DFT results

Q: What does PBEsol give for the (110) surface plane of strontium pyroniobate (Sr2Nb2O7) (C2/m) (11.2 Å thick film)?
A: The valence band maximum below the vacuum level is 6.17 eV.

Q: What does HSE06 give for a (001)-oriented TaAl surface (I41/amd) (10.7 Å thick film)?
A: The DOS within ~0.2 eV of EF is 0.425 states/eV per atom.

Task: estimate the DD-RSH-CAM result for K2CuSb (Cmcm).
Answer: calculated band gap 2.01 eV

Task: estimate the PET-OMat-S (machine-learned potential) result for TiNbGe (P4/nmm).
Answer: modulus of rigidity (Hill average) 69.92 GPa, Hill-averaged Young's modulus 182.0 GPa, elastic stiffness constant C11 212.8 GPa, elastic stiffness constant C12 143.7 GPa, elastic stiffness constant C13 86.68 GPa and elastic stiffness constant C33 316.2 GPa

Task: estimate the HSE06 result for Sr4PbO6 (R-3c).
Answer: 50th-percentile optical transition energy 9.403 eV

Q: What does PBEsol give for a (010)-oriented LiCaGaN2 surface (P21/c) (13.8 Å thick film)?
A: The calculated minimum direct energy gap is 1.860 eV.

Task: estimate the EAM (force field) result for MgPd2 (Pnma) (remark: doubtful: it relaxed to a cell whose proportions differ from the given one's by over 8%).
Answer: volume 16.6 Å³ per atom

Q: What does r2SCAN+rVV10 give for a (010)-oriented In3Al2NP4 surface (Cm) (7.8 Å thick film)?
A: The electron affinity is 3.92 eV.